DFT results

formula, symmetry, system, method, remark, result
gas-phase protolysis ScCp2Cl + HI → ScCpClI + CpH, -, -, ωB97M-V//ωB97X-D3(BJ), this method missed its lab check on activation energies, activation enthalpy ΔH‡ at 298 K for the singlet pathway from isolated reactants 16.7 kJ/mol
amorphous indium gallium zinc oxide with an atomic ratio of In:Ga:Zn = 5:1:6, -, "O atom (bonded to 2 In and 2 Zn; 3.40 Å from the defect) at interstitial H (charge -1; as a hydroxyl; nearest metals Zn at 2.3 Å, In at 2.5 Å, Ga at 2.8 Å, In at 3.0 Å and Zn at 3.2 Å)", HSE06 on r²SCAN geometries, "such values missed their lab check; a learned potential made the glass; it may ionize in a larger cell; metals trap two of the electrons, and in HSE06 such forms are almost never as stable as charge +1; includes a lasting rearrangement of the glass", ¹⁷O NMR quadrupolar coupling parameter C_Q -3.22 MHz
the second intermediate in the aqueous cleavage of the Si-O bond of Si(OH)3-OAl(OH)3⁻ (a cluster model of a silicate of Al) by F⁻, -, "3 further explicit waters, etchant at 1 mol/L, associative path; at this point: adduct", B3LYP-D4/C-PCM, continuum solvation is poor at so high a charge, r(Si–O_leaving) 1.829 Å; Si–F bond distance (new bond) 1.730 Å; angle subtended at the central atom by the added group and the leaving group 176 °
CH₃CCHC* dissociation to CH₂CCHC* + H* at the (100) surface of iridium, -, -, harmonic transition-state theory on optB88-vdW//rev-vdW-DF2, the same calculation in rev-vdW-DF2 missed its lab check on barriers, log10 kf(200 °C) in s⁻¹ 5.2; log10 kf(300 °C) in s⁻¹ 6.5; log10 kf(400 °C) in s⁻¹ 7.5; base-10 logarithm of the per-site reverse rate constant in s⁻¹ at 300 °C and unit coverages 5.4
fluorinated m-HfO₂(001) with 7.6 bridging F/nm², -, "Si atom (in SiH3; bonded to 3 H, and to O of the surface) of reacted trisilylamine (split into H6NSi2 (on Hf) and SiH3 (on O)), adsorbed at an areal density of 0.95/nm²", PBEsol ΔSCF on r²SCAN+rVV10 geometries, "its lab check passed, but had no case like this; one of several forms of this termination; the surface is metastable, as it has a lower form; other products may be lower", "Si 2p3/2 core-level binding energy (CLBE, from the surface's pre-adsorption vacuum level, aligned to one measured peak) 107.25 eV"
tungstenite (tungsten disulfide), #194, "vacancy–Nb defect pair (Va_S–Nb_W), 2H polytype, at the measured lattice, charge -1, atom: W with 5 S at 2.37 to 2.40 Å and 1 Nb at 3.05 Å, 2.4 Å from the defect", PBEsol ΔSCF on r²SCAN geometries, "such values missed their lab check, which had only other elements", binding-energy shift of the W 4f photoemission peak from its position in the defect-free material -0.66 eV
elementary step cyclo[C(CH₃)(NCH₃)N(CH₃)Si]* → SiN(C(CH₃)(NCH₃))(CH₃)* on the Ni(111) surface, -, -, harmonic transition-state theory on r²SCAN+rVV10//rev-vdW-DF2, the same calculation in rev-vdW-DF2 missed its lab check on barriers; a bond is so stretched that an adsorbate may be little more than its pieces; the saddle has no imaginary mode on a rigid slab, log10 kf(200 °C) in s⁻¹ 11.8; log10 kf(300 °C) in s⁻¹ 11.9; log10 kf(400 °C) in s⁻¹ 12.0
clean monoclinic ZrO₂(1̄11) surface, -, "F atom (bonded to S; one of 5 alike) of intact adsorbed SF6, adsorbed at an areal density of 0.75/nm²", r²SCAN ΔSCF on r²SCAN+rVV10 geometries, "not checked against measurements; less sure, as electrons probably drifted into a level that the hole pulls down", "F 1s XPS chemical shift referenced to the F atom bonded to S in the free SF₆ molecule -0.42 eV; F 1s BE shift due to final-state effects, referenced to F bound to S in SF₆ vapor -1.14 eV"
amorphous indium gallium zinc oxide with an atomic ratio of In:Ga:Zn = 2:1:1, -, "Ga atom (bonded to 4 O; 3.82 Å from the defect) at an O vacancy holding one H (charge -1; as H on metal; the missing O was bonded to 1 Ga and 2 Zn; nearest metals Zn at 1.6 Å, Ga at 1.6 Å, Zn at 2.6 Å, Zn at 2.7 Å and Zn at 3.4 Å)", HSE06 on r²SCAN geometries, "such values missed their lab check; a learned potential made the glass; it may ionize in a larger cell; metals trap two of the electrons, and in HSE06 such forms are almost never as stable as charge +1", ⁷¹Ga quadrupole coupling C_Q (eQV_zz/h) -13.1 MHz
bare Si₀.₅Ge₀.₅(100) slab with surface dimers buckled in a p(2 × 2) pattern, -, "Hf atom (bonded to 4 Cl, and to 2 Ge of the surface) of intact adsorbed HfCl4, adsorbed at an areal density of 0.82/nm²", r²SCAN ΔSCF on r²SCAN+rVV10 geometries, not checked against measurements; one random arrangement of the alloy; less sure for a transition metal in a compound, "Hf 4f7/2 CLS in the initial-state approximation, relative to Hf bonded to 4 Cl in an isolated HfCl₄ molecule 0.31 eV"
ordered AlSb₀.₇₅As₀.₂₅, #215, "Na dopant on an Al site (Na_Al), alloy with ordered site occupancies", HSE06, "not converged with the cell's size; spin-orbit coupling matters here, and is left out", (-/0) CTL above the VBM 0.28 eV; (-/0) CTL below the CBM 1.15 eV
amorphous Ga-Zn-O with Ga:Zn = 2:1, -, "Zn atom (bonded to 4 O; 3.98 Å from the defect) at interstitial H (charge -1; as a hydroxyl; nearest metals Ga at 2.4 Å, Ga at 2.5 Å, Ga at 2.6 Å, Ga at 2.8 Å and Zn at 3.0 Å)", r2SCAN, "not checked against measurements; a learned potential made the glass; metals trap two of the electrons; includes a lasting rearrangement of the glass; without the cell's charged background, about 0.2 eV higher per unit of positive charge; with the core hole its sign may differ", "Zn 1s binding energy shift without final-state effects, relative to the Zn average in the defect-free film 0.35 eV; initial-state zinc 1s core-electron binding energy minus that of the same atom without the defect -0.07 eV"
"ZrSSe(Se-Zr-S)/GaSe in AbbA CaB stacking, ZrSSe on top and its atoms listed from the bottom", -, "site order bottom to top, uppercase = anion, coherently strained layers", optB86b-vdW, not checked against measurements, VB edge position relative to E_vac on the upper side -5.814 eV; CBM energy referenced to the top-surface vacuum level -5.266 eV
B on C's site with added H near the interface of SiO2 on the polar faces of 4H-SiC, -, "3.8 Å into the 4H-SiC from interface 1, the Si face, (0001), of 4H-SiC against SiO2", HSE06, one site in one model, integrated spin density in charge state 0 0.00 μ_B
diniobium nitride, #162, "Zn dopant on a N site (Zn_N), most stable of the symmetry-inequivalent sites", r2SCAN, -, net Bader charge of zinc -1.22 e; local magnetic moment on Zn 0 μ_B; Ω_rel 14.9 Å³; d_min(Zn-Nb) 2.41 Å
Ni solute at the Σ13(320)[001] symmetric tilt grain boundary of fcc Cu, -, "substitutional at Cu site, 4.34 solute atoms/nm²", r2SCAN, the solute's site lies off the boundary plane, minimum Ni–Cu separation 2.35 Å; Bader charge of the Ni solute -0.08 e; extra boundary-normal displacement of the grains compared with the clean boundary (positive = expansion) -0.06 Å